First-principles data

Within PBE0, Sn3Ge3SeSTe4 [Cm, no. 8] (remark: doubtful: the cells may differ in a second way, such as a distortion that only some of them made, so their differences needn't come from the stated change) is found to have an excess enthalpy over a mechanical mixture of Cm Sn3Ge3Se2Te4 and Cm Sn3Ge3S2Te4 of 1.313 meV/atom.